First-principles data

Q: What does r2SCAN meta-GGA give for Al4MgPt3 (#166)?
A: The bulk modulus B_0 is 138 GPa.

Task: estimate the r2SCAN meta-GGA result for the (100) surface of ZnBeSe2 (Pmn21).
Answer: γ_surf 0.37 J/m^2

Task: estimate the r2SCAN+rVV10 result for the Ag3SbTe4 (111) surface (#12).
Answer: γ_surf 0.48 J/m^2

Q: What does r2SCAN+rVV10 give for CsGaIn2Te3Th3 (#71)?
A: The average volume per atom is 34.3 A^3/atom.

Task: estimate the r2SCAN meta-GGA result for Au2BaO2 (#141).
Answer: heat of formation -1.27 eV per atom

Q: What does r2SCAN meta-GGA give for CuIr4O18Sr5 (#1)?
A: The bulk modulus B_0 is 71 GPa.

Q: What does DFT (PBEsol) give for Na2O9Ti4 (#165)?
A: The modulus of rigidity (G) is 47 GPa and the Young's modulus of elasticity is 123 GPa.

Task: estimate the r2SCAN meta-GGA result for Tl2Si2Se5 (Cmcm).
Answer: magnetic moment per atom 0.00 μB per atom

Q: What does r2SCAN+U give for BaCu2O4 (#65)?
A: The crystal density is 4.98 g cm⁻³ and the formation energy ΔE_cp relative to the most competing phases is -24 meV atom⁻¹.

Q: What does r2SCAN meta-GGA give for Bi2Hf3Lu2O12 (#2)?
A: The average volume per atom is 13.4 A^3/atom.

Q: What does r2SCAN meta-GGA give for the C2HgSb2Zr3 (0001) surface (#166) (another cut)?
A: The work function is 5.02 eV.

Task: estimate the r2SCAN meta-GGA result for Ni18Pd3Ta7 (#11).
Answer: average volume per atom 12.5 A^3/atom

Task: estimate the HSE06 hybrid DFT result for Cu2HfNd3O28PS3Te4 (#1) (remark: 4f moments left out; the magnetic order is undecided).
Answer: magnetic moment per atom 0.00 μB per atom

Task: estimate the r2SCAN meta-GGA result for Au2Hg7Nb2Pb5S4 (#156).
Answer: average volume per atom 25.0 A^3/atom

Task: estimate the r2SCAN+rVV10 result for NaO12P3Sn2 (#148).
Answer: average volume per atom 12.9 A^3/atom

Task: estimate the r2SCAN meta-GGA result for LiNaO (#62).
Answer: crystal density 2.11 g cm⁻³, formation energy ΔE_cp relative to the most competing phases 41 meV atom⁻¹ and cohesive energy of the solid 3.46 eV per atom

Q: What does r2SCAN meta-GGA give for AlCsO8W2 (#63)?
A: The average volume per atom is 14.8 A^3/atom.

Task: estimate the r2SCAN+rVV10 result for Mg2SSe7Sn3 (#198).
Answer: bulk modulus B_0 48 GPa

Task: estimate the r2SCAN meta-GGA result for GeSc4Se3 (#58).
Answer: modulus of rigidity (G) 55 GPa and Young's modulus of elasticity 136 GPa

Q: What does HSE06 hybrid DFT give for Al2BaTe4 (#10)?
A: The theoretical VBM–CBM gap is 2.38 eV.

Q: What does r2SCAN meta-GGA give for AgOPoY (#129)?
A: The theoretical VBM–CBM gap is 0.79 eV.

Task: estimate the r2SCAN meta-GGA result for AuNaPd6 (#225) (remark: the magnetic order is undecided).
Answer: magnetic moment per atom 0.12 μB per atom

Task: estimate the DD-RSH-CAM with spin-orbit coupling result for CdGa2GeN4 (I-42m).
Answer: theoretical VBM–CBM gap 2.67 eV

Task: estimate the r2SCAN meta-GGA result for the O2Zr5 (510) surface (#15).
Answer: work function 3.68 eV